Compound & Symmetry & System & Method & Remark & Result \\
\hline
Al2Ge2O7 & P21/m, no. 11 & neutral V_O (site 5 of 5), 44-atom host supercell & DFT-PBEsol & - & theoretical largest energy gap near the Fermi level 2.080 eV; theoretical occupied-unoccupied gap 2.080 eV \\
ordered Ta0.5Nb0.5AsSe & C2/c, no. 15 & - & DFT-r2SCAN & doubtful: the cell and its end members may not have kept one structure & mixing enthalpy with respect to Immm TaAsSe and Immm NbAsSe -1.566 meV per atom \\
Fe2Co & P-3m1, no. 164 & (10-10) surface plane, t_film = 13.7 Å & DFT-PBEsol & - & average nearest-neighbor distance 2.377 Å; geometric slab thickness excluding atomic radii 12.47 Å; separation of the closest pair of atoms 2.260 Å \\
ordered PbS0.25Se0.75 & P21/m, no. 11 & (100) surface plane, t_film = 8.6 Å & DFT-PBEsol & - & ionization potential (IP) 4.62 eV \\
BaPd4B & Pnma & (001) surface, 6.0 Å film & r2SCAN+SOC & doubtful: it includes the strain energy of another functional's geometry & specific surface energy 0.98 J/m2 \\
Cs2RuO2Cl4 & I4/mmm, no. 139 & (100) surface plane, t_film = 14.5 Å & HISS+SOC & - & theoretical electronic band gap 3.74 eV \\
Sc3ZnAl3Ge2 & P31m, no. 157 & neutral Al_i, 27-atom host supercell & DFT-HSE06 & - & DOS near E_F (about ±0.4 eV) 0.353 states/eV per atom \\
La3Ag4Sn2Ge2 & C2/m, no. 12 & Al_Sn, sublattice concentration 1/6 & DFT-HSE06 & - & DOS near E_F (about ±0.4 eV) 0.260 states/eV per atom \\
YSc2Pd4Zn & R-3m, no. 166 & Ga_Zn, sublattice concentration 1/4 & DFT-PBEsol & - & substitution energy -0.35 eV \\
Cs2PbSn2Te4 & C2/m, no. 12 & (010) surface plane, t_film = 8.8 Å & optPBE-vdW & doubtful: it includes the strain energy of another functional's geometry & specific surface energy 0.34 J/m2 \\
La4Cu2O & I4/mmm, no. 139 & (100) surface plane, t_film = 4.9 Å & BLYP & - & theoretical electronic band gap 0.00 eV \\
Ti2Mo3 & C2/m, no. 12 & (100) surface plane, t_film = 19.0 Å & DFT-r2SCAN & - & DOS near E_F (about ±0.2 eV) 0.982 states/eV per atom \\
Ti2Sn3SSe9 & P1, no. 1 & Bi_Se (site 6 of 9), sublattice concentration 1/18 & r2SCAN+D3(BJ) & doubtful: it includes the strain energy of another functional's geometry & substitution energy 0.45 eV \\
Nb2Co3Cu & R-3m, no. 166 & - & optB86b-vdW & - & DOS near E_F (about ±0.4 eV) 1.450 states/eV per atom \\
Pb2SnSTe2 & P-3m1, no. 164 & N_S, sublattice concentration 1/4 & DFT-PBEsol & - & substitution energy 3.15 eV \\
Ni5SnAs2 & - & (001) surface slab, thickness: approx. 11 Å, indexing: ordered cell & DFT-HSE06 & - & DOS near E_F (about ±0.2 eV) 0.284 states/eV per atom \\
H2P2ZrO6 & - & F substituting for O in a sheet, 1 in 18 & DFT (LDA) & doubtful: the moment doesn't fit the electron count, so bands are partly filled on this k-mesh & cell spin magnetic moment 0.892 μ_B; maximum local spin moment 0.445 μ_B \\
Zr2AuGe2 & P4/mbm, no. 127 & - & rev-vdW-DF2 & doubtful: it includes the strain energy of another functional's geometry & formation enthalpy -0.61 eV atom⁻¹ \\
SrPtCuAs2 & P4/nmm, no. 129 & - & TM & - & DOS near E_F (about ±0.4 eV) 0.286 states/eV per atom \\
TaNbCu3Al3 & P4mm, no. 99 & neutral V_Cu (next to 4 Al, 4 Cu and 4 Nb), 32-atom host supercell & DFT-r2SCAN & - & mean outward relaxation of the nearest neighbours around the defect -0.030 Å; greatest distance moved by any host atom 0.136 Å \\
SrI2-type EuI2 & - & Br_I (3-fold site), sublattice concentration 1/16 & DFT-r2SCAN & doubtful: it includes the strain energy of another functional's geometry & substitution energy -0.55 eV \\
Ti4MoRu3 & P4/mmm, no. 123 & neutral Ru_Ti (next to 4 Mo and 4 Ru), 32-atom host supercell & v2-sregTM & - & DOS near E_F (about ±0.4 eV) 0.511 states/eV per atom \\
BeInAlSe4 & I-4, no. 82 & neutral Al_In, vs. pure elements, 56 atoms/cell & rev-vdW-DF2 & doubtful: it includes the strain energy of another functional's geometry & E_f -0.88 eV \\
Zr2V3Cr & R-3m, no. 166 & Na_Zr, sublattice concentration 1/8 & DFT-r2SCAN & - & DOS near E_F (about ±0.4 eV) 1.318 states/eV per atom \\
CsCaMnCl6 & C2, no. 5 & (100) surface plane, t_film = 13.8 Å & DFT-PBEsol & - & maximum local spin moment 3.559 μ_B \\
AtCl3 & Cmc21, no. 36 & - & r2SCAN+D3(BJ) & - & unit cell dimension a 6.628 Å; b-axis length 9.901 Å; cell length c 7.647 Å \\
ScCoGe & P-62m, no. 189 & - & MACE-MPA-0 (machine-learned potential) & - & frequency of the lowest Γ-point optical mode (negative values denote imaginary frequencies) 97.89 1/cm \\
LaRhPF & P4/nmm & (100) surface, 3.9 Å film & r2SCAN+SOC & doubtful: it includes the strain energy of another functional's geometry & specific surface energy 1.03 J/m2 \\
PtCu2Al & F-43m & (110) surface, 8.4 Å film & DFT-HSE06 & doubtful & DOS near E_F (about ±0.2 eV) 0.230 states/eV per atom \\
Sr2ScZrO6 & C2/m & N substituting for O (3-fold site), 1 in 18 & DFT-PBEsol & - & DOS near E_F (about ±0.4 eV) 0.670 states/eV per atom \\
Sr2RuH6 & Fm-3m, no. 225 & (110) surface plane, t_film = 5.3 Å & DFT-HSE06 & - & specific surface energy 0.69 J/m2 \\
ordered Sn0.5Si0.5AsS & P1, no. 1 & - & HSE06+D3 & - & D_calc 3.826 g/cm3; average nearest-neighbor distance 2.282 Å; avg. distance from Si to its 4 NNs 2.279 Å; avg. distance from Sn to its 4 NNs 2.531 Å \\